Calculated properties

| Crystal | Symmetry | Method | Calculated E_g sampled on the k-grid (possibly larger than the full-zone gap, set to 0 when less than 0.1 eV) [eV] |
|---|---|---|---|
| CoPb2Ge2O7 | P-421m, No. 113 | r2SCAN | 1.25 |
| Re2NiRbO8 | P-3, No. 147 | PBE+U | 0.00 |